Simulation summary

hexagonal WS2 (P63/mmc) (2H polytype, [2-1-10] uniaxial tension, all other stress components zero) was studied in r2SCAN+rVV10, where its relative change in volume ΔV/V_0 under 1% tensile strain equals 0.6 %, its relative change in volume ΔV/V_0 under 2.5% tensile strain equals 1.5 %, its relative change in volume ΔV/V_0 under 5% tensile strain equals 2.9 %, its relative change in volume ΔV/V_0 under 7.5% tensile strain equals 4.1 %, its relative change in volume ΔV/V_0 under 10% tensile strain equals 5.2 % and its relative change in volume ΔV/V_0 under 12.5% tensile strain equals 6.1 %.

Within PBEsol, the band of the bend of OH bonded to Ga and In (mixed with the scissor of SiH2 bonded to two O; the 2nd highest in wavenumber of 5 such; one mode per cell) at the reacting site after the step O-SiH2(NEt2)* + H2O → O-SiH2(OH)* + HNEt2 (earlier: SiH2(NEt2)2 binds at O-H and loses NEt2 as HNEt2) on InGaZnO4 (amorphous, surface OH: 6.9 nm⁻²) (1.2 nm² surface cell) (remark: not checked against measurements; one small patch, and a learned potential made the glass; the product may have lower forms; rough, from few k-points) is found to have an integrated IR absorption intensity per cell, summed over both in-plane polarisations of 520 km/mol.

Within r2SCAN+rVV10, a surface Ga atom (bonded to 3 O, and to N of the adsorbate; 0.1 Å below the adsorbate-free surface's top heavy atom; one of 2 alike) beside intact adsorbed SiMe2(NMe2)2 on beta-Ga2O3 (010) (clean surface) (adsorbate coverage of 0.73 per nm²) (remark: the surface is metastable, as it has a lower form; at best metastable, as a reacted form is lower) is found to have a shortest Ga–O bond length of 1.77 Å, a length of the longest gallium–oxygen bond of 1.85 Å and a gallium–nitrogen bond distance to the adsorbate of 2.09 Å.

A vanadium atom occupying a boron lattice site in cubic BN (F-43m) (charge +1, spin 1/2, about D2d symmetry, nucleus: B with 4 N at 1.55 to 1.56 Å, 5.13 Å from the atom with the most spin, mean of 8 alike) was studied in r2SCAN on HSE06 geometries, where its ¹¹B quadrupolar coupling constant C_Q equals -0.09 MHz and its net spin within the atom's Voronoi cell equals 0.000 electrons.

Within LAK on r2SCAN geometries, a Zn atom (bonded to 4 O; 3.35 Å from the defect) at an O vacancy (charge 0; the missing O was bonded to 3 In and 1 Zn; nearest metals In at 2.0 Å, In at 2.2 Å, In at 2.5 Å, Zn at 3.3 Å and In at 3.5 Å) in a-In-Zn-O (cation ratio In:Zn = 5:1) (remark: such values missed their lab check; a learned potential made the glass; it may ionize in a larger cell) is found to have a ⁶⁷Zn C_Q of 36.9 MHz.

Within rev-vdW-DF2//r2SCAN+rVV10, the etch step *ZnF2 + *O + HF(g) + HF(g) → *ZnF2-F + *O-H + HF(g), where F is shared with Zn and Zn (HF splitting its H-F bond over ZnF2 and O, with a second HF as the proton's relay) on fluorinated wurtzite ZnO(0001) with 5.6 bridging F per nm² (cell area 1.08 nm²) (remark: not checked against measurements; a barrierless path may exist; a higher saddle may lie on the way; other bonds change too; the polar slab has an unscreened field; the saddle covers only a later part of the step) is found to have a maximum energy increase from any state to any later state along the reaction path, counting desorption of 1.11 eV.

A Zn atom (bonded to 4 O; 3.81 Å from the defect) at an O vacancy (charge +2; the missing O was bonded to 3 Ga and 1 Zn; nearest metals Ga at 1.9 Å, Ga at 2.3 Å, Zn at 2.5 Å, Ga at 2.8 Å and Ga at 3.0 Å) in a-Ga-Zn-O (cation ratio Ga:Zn = 5:1) was studied in HSE06 on r2SCAN geometries (remark: such values missed their lab check; a learned potential made the glass; includes a lasting rearrangement of the glass), where its ⁶⁷Zn C_Q equals -22.1 MHz.

The etch step (*N)2(*NH)Si(NH2) + HF(g) + H2O(g) → (*N)2(*NH)SiF + H2O(g) + NH3(g) (HF replacing NH2, with H2O as the proton's relay) on NH2/NH-terminated β-Si3N4(0001) (6.0 and 6.0 nm⁻², respectively) (1.50 nm² supercell) was studied in r2SCAN+rVV10, where its zero-point correction to the activation barrier from the adsorbed state equals 0.07 eV, its zero-point energy correction to the transition-state energy, relative to the separated reactants equals 0.23 eV, its zero-point correction to the co-adsorption energy of both molecules before reaction equals 0.16 eV and its ZPVE correction to ΔE_rxn (separated products relative to separated reactants) equals 0.03 eV.

Within B3LYP-D4/C-PCM with no outer waters, Pd(C3H2O4)(OH)(H2O)⁻ (aq) (square planar, singlet, ligand bound by 2 carboxyl O; ligand, in any protonation state: malonate) is found to have a shortest palladium–carboxyl oxygen bond length of 2.006 Å, a largest distance from Pd to a coordinated carboxyl O atom of 2.039 Å, a Pd–O distance to the hydroxido ligand of 1.984 Å and a r(Pd–O_water) of 2.096 Å.

the third transition state in the aqueous cleavage of the Si-H bond of Si(OH)3-H by acid hydrolysis with H3O⁺ (3 further explicit waters, etchant at 1 mol/L, associative path; at this point: Si-H breaks and 2 H transfers) was studied in B3LYP-D4/C-PCM, where its Si–H distance to the leaving group equals 1.715 Å and its magnitude of the imaginary vibrational frequency equals 659 cm⁻¹.

Zn at the Σ5 (310)[001] symmetric tilt grain boundary in bcc Mo (substituting for Mo, 6.37 solute atoms per nm²) was studied in r2SCAN + Landauer transport (remark: this method missed its lab check on pure metals' clean boundaries; the solute changed the boundary's structure; may not be converged), where its solute contribution to the specific grain boundary resistance equals 0.613 fΩ m², its area-specific resistance equals 1.28 fΩ m², its average electron reflection coefficient equals 61.1 % and its area-normalized Landauer conductance equals 0.4772 ×10¹⁵ S/m².

Within r2SCAN, an O atom (neighbours Zn at 1.96 Å (which has 5 O), In at 2.11 Å (6 O), In at 2.13 Å (3 O); 3.06 Å from the defect) at an O vacancy with one H 3.6 Å away (charge -1; as H on metal; the missing O was bonded to 3 In and 1 Zn; the metals nearest to the vacant site are In at 1.7 Å, In at 2.0 Å, In at 2.3 Å, In at 3.5 Å and In at 3.9 Å) in a-InGaZnO (In:Ga:Zn = 10:1:1) (remark: such values missed their lab check; a learned potential made the glass; it may ionize in a larger cell; metals trap two of the electrons, and in HSE06 such forms are almost never as stable as charge +1) is found to have a ¹⁷O QCC (C_Q) of 4.60 MHz and an asymmetry η_Q of the quadrupole coupling tensor of 0.84.

Within rev-vdW-DF2, COOH adsorbed on Ir(211) precovered with 1.6 hfac per nm² (1.82 nm² cell, hfac: hexafluoroacetylacetonate) (remark: this method missed its lab check on clean surfaces) is found to have a reaction energy to form it from the gases H2O, CH4 and H2 of 0.46 eV.

C_O + H near the interface of amorphous HfO2 on amorphous InGa3Zn2O8 (in the amorphous InGa3Zn2O8, 6.8 Å away from interface 2) was studied in HISS (remark: one site in one model; a metastable level in HSE06; the glass itself may hold the carrier; the passivant doesn't stay bonded at the defect; includes a wider rearrangement of the stack; an unsure charge correction; its depth differs with its charge; the same calculation in HSE06 missed its lab check), where its E(+7/+5) − E_V, with E_V of amorphous InGa3Zn2O8 equals 3.53 eV.

Mode I cleavage on (311) in cubic CeO2 (Fm-3m) (C1 (fluorite) structure, split across an interplanar gap of 0.82 Å, exposing oxygen on each side) was studied in r2SCAN, where its surface broken bond density D_b equals 44.8 per nm² and its longitudinal modulus along the plane normal equals 315 GPa.

the reaction NiCp2* → Ni(cyclo[CCHCHCHCH])(Cp)* + H* on Ni/Si-terminated NiSi(111) precovered with 5.2 Cl per nm² (1.54 nm² cell) was studied in harmonic transition-state theory on RPBE//rev-vdW-DF2 (remark: the layer rearranges into a higher form than its reference, and a lower one may exist; the search may have missed a lower arrangement of the layer; may be too fast, as any rise to the separated fragments isn't counted; the reactant is unbound in this method, so this means little), where its lg(k_fwd/s⁻¹) at 200 °C equals 2.4, its lg(k_fwd/s⁻¹) at 300 °C equals 4.4 and its lg(k_fwd/s⁻¹) at 400 °C equals 5.8.

W substituting for Si at the coincidence interface of C54 TiSi2(001) with two sheets of graphene (one solute atom per 0.59 nm², matched at 1:4 surface cells, rotated by 0.1°, graphene strained by -2.8% and -3.4%, with a the shortest axis and c the longest) was studied in RPBE+D4 (remark: not checked against measurements; an idealized interface, with no sites tried inside the graphene), where its segregation energy at the most stable site, relative to a substitutional site in bulk TiSi2 (negative = favorable segregation) equals -1.90 eV.

The B_Ga–Li_Ga center in wurtzite GaN (P63mc) (charge -1, spin 1/2, about C1 symmetry, nucleus: B with 4 N at 1.61 to 1.66 Å, part of the defect, 1.61 Å from the atom with the most spin) was studied in HSE06, where its ¹¹B quadrupolar coupling constant C_Q equals 0.23 MHz, its asymmetry of the EFG tensor equals 0.84, its net spin within the atom's Voronoi cell equals -0.012 electrons, its s contribution to the site's PAW-sphere spin magnetisation equals -0.005 electrons and its spin-up minus spin-down p occupation in the atom's PAW sphere equals -0.015 electrons.

BAs (F-43m) with 3.12% of the B atoms replaced by Ge (1.1×10²¹ cm⁻³) (periodic charge-neutral doping, pristine r2SCAN lattice constants, SOC not included) was studied in HSE06 on r2SCAN geometries (remark: this method missed its lab check), where its calculated Δ(E_C − E_V) of the pristine host with the same density n of jellium-compensated electrons equals -0.030 eV, its optical mass of the pristine host at the same free-electron density with compensating jellium equals 0.366 m0 and its unscreened plasma energy E_p of the undoped host with an equal conduction-electron density on a uniform positive background equals 2.07 eV.

The reaction C2H5* + H* → C2H6(g) (recombinative desorption) at two top atoms that face each other across a trough (In-C2H5 and Sb-H) on otherwise clean InSb(110) (1.80 nm² cell) was studied in rev-vdW-DF2//r2SCAN+rVV10 (remark: r2SCAN+rVV10 missed its lab check on barriers), where its energy barrier equals 0.74 eV and its activation energy of the reverse reaction starting from the adsorbed products equals 2.00 eV.

Within r2SCAN with HSE06 band edges, Cd on Pb's site in tetragonal PbTiO3 (P4mm) (in the growth that favours it most, with chemical potentials relative to the elements of -1.62 eV for Cd and -1.59 eV for Pb) (remark: not checked against measurements) is found to have a ΔE_f(q = 0) with the Fermi energy at the VBM of 0.60 eV and a formation energy for E_F in the middle of the band gap of 0.60 eV.

Within r2SCAN on r2SCAN+rVV10 geometries, a free-standing HfO2 slab (parent phase: polar orthorhombic Pca21, orientation: (010), cation layers: 6) (P ∥ c, 4 H2O(ads) per face, 26 Å² cell) (remark: the same calculation in r2SCAN+rVV10 missed its lab check; the bare film is only metastable) is found to have a mean H2O uptake energy per molecule, relative to the adsorbate-free film (negative if downhill) of -1.243 eV.

the reaction Al(dmap)* → Al* + dmap* on Al/Cu-terminated θ-CuAl2(101) (dmap: 1-dimethylamino-2-propoxide) was studied in RPBE//rev-vdW-DF2 (remark: this method puts whole depositions too far uphill), where its reaction energy relative to isolated adsorbed species, without coadsorbate interactions equals 0.58 eV.

Within r2SCAN, monoclinic (P21/c) ZrO2 with Pr on 12.5% of the cation sites and compensating vacancies on 3.12% of the O sites (stress-free, one quasi-random Zr28Pr4O62 cell) (remark: not checked against measurements; the polar phase is strongly distorted) is found to have a total energy difference with respect to the polar Pca2_1 polymorph of -11.0 meV per formula unit.

An F atom (in CF; bonded to C) of reacted CF2 (split into CHFO (with OH from the slab, with no bond to the surface) and F (on Mg)) on hydroxylated MgO(111), with 13.1 bridging OH per nm² (coverage 1.09 per nm²) was studied in r2SCAN on r2SCAN+rVV10 geometries (remark: other products may be lower; less sure, as electrons probably drifted into a level that the hole pulls down), where its QTAIM charge of F in the presence of the core hole, including the hole's charge equals 0.06 e and its increase in the adsorbate's Bader electron population with the core hole (an overestimate of the charge transfer) equals 0.25.

Within LC-ωPBE-D3(BJ)/SMD//B3LYP-D4, water-induced Sn–O bond scission in aqueous Sn(OH)-OSnOH (a molecular model of SnO) (hydrolysis pathway, in pure water, 3 extra water molecules treated explicitly) (remark: this method missed its lab check; no saddle was found, so a constrained structure stands in for it; includes the metal's uptake of water; the metal may hold too few waters; forms with a further bridge, which can be much lower, were left out) is found to have a ΔG‡ (Sn–O cleavage, 25 °C, vs. separated reactants) of -56.8 kJ/mol.

CoCp2 adsorbed on bare TiN(111), ending in Ti (coverage 1.08 per nm², intact) was studied in r2SCAN+rVV10 (remark: partly dissociated, with a bond stretched by over 18%; may include a change of the slab's magnetic state; the slab's magnetism is unchecked; the slab's magnetism is probably much exaggerated), where its E_def,surf equals 0.53 eV, its adsorbate strain energy (distortion/interaction analysis) equals 9.88 eV, its interaction energy (E_int) of the distorted fragments, adsorbate and surface equals -16.54 eV and its nonlocal dispersion contribution to the adsorption energy equals -1.05 eV.

Within rev-vdW-DF2//r2SCAN+rVV10, the reaction AsH3(g) + CH3* → AsH2* + CH4(g) (exchange with a surface group; the molecule's H atom bonds to the surface group's C atom, and the rest of the molecule stays on the surface) at a surface Ga atom on otherwise clean (110)-oriented GaAs surface (next to an H-covered As atom, in-plane cell area 1.35 nm²) (remark: not checked against measurements) is found to have an overall reaction energy, from separated reactants to separated products of -0.90 eV, an energy change from separated reactants to products still adsorbed on the surface of -1.07 eV and a desorption energy E_des (gaseous product) of 0.17 eV.

antipolar orthorhombic (Pbca) Hf0.5Zr0.5O2 with S on 1.56% of the anion sites (fully relaxed Hf16Zr16O63S supercell, one special quasi-random structure) was studied in LDA (remark: not checked against measurements), where its shortest cell edge in the pseudocubic setting equals 4.986 Å, its second-longest pseudocubic lattice parameter equals 5.023 Å and its maximum pseudocubic lattice parameter equals 5.211 Å.

A Zn atom (bonded to 5 O; 3.36 Å from the defect) at an O vacancy holding two H (charge 0; as two H on metals; the missing O was bonded to 3 In and 1 Zn; nearest metals In at 1.7 Å, Zn at 2.3 Å, In at 2.4 Å, In at 2.7 Å and In at 3.6 Å) in a-In-Zn-O (cation ratio In:Zn = 1:3) was studied in r2SCAN (remark: such values missed their lab check; a learned potential made the glass), where its ⁶⁷Zn C_Q equals 23.9 MHz and its asymmetry η_Q of the quadrupole coupling tensor equals 0.46.

Within ωB97M-V/SMD//B3LYP-D4, NH3-assisted hydrolysis of the Si–N bond in the SiCN cluster model Si(CH3)(NH2)2-NHSiH3 in aqueous solution (plus 3 explicit H2O, etchant conc. 1 M, proceeding associatively) (remark: this method missed its lab check; in ωB97M-V/SMD it lies below a neighboring minimum, so is no barrier from that side) is found to have a Gibbs energy of activation for TS1 measured from the separated reactants (Si-O formation and H transfer, 25 °C) of 78.6 kJ/mol, a Gibbs free energy of the second transition state (H transfer) relative to the separated reactants at 25 °C of 80.4 kJ/mol, a ΔG(TS3, H transfer) vs. separated reactants at 25 °C of 45.2 kJ/mol, a ΔG‡ of TS4 (H transfer) measured from the separated reactants at 25 °C of 40.3 kJ/mol and a free energy of TS5 (Si-N bond breaking) at 25 °C with respect to the separated reactants of 23.9 kJ/mol.

Te on O's site in α-Al2O3 (R-3c) (net spin 1 μB at charge +3 and 0 μB at charge +2, in a metastable form at charge +3) was studied in r2SCAN (remark: one charge is never the lowest (negative U); such values missed their lab check), where its Franck–Condon relaxation energy in charge state +3 after a vertical transition from charge state +2 equals 1.15 eV, its S_HR in charge state +3, from the geometry of charge state +2 equals 24, its effective mode energy in charge state +3, one-dimensional +3/+2 configuration coordinate equals 38 meV, its Franck–Condon relaxation energy in charge state +2 after a vertical transition from charge state +3 equals 1.32 eV, its S_HR in charge state +2, from the geometry of charge state +3 equals 27 and its effective mode energy in charge state +2, one-dimensional +3/+2 configuration coordinate equals 40 meV.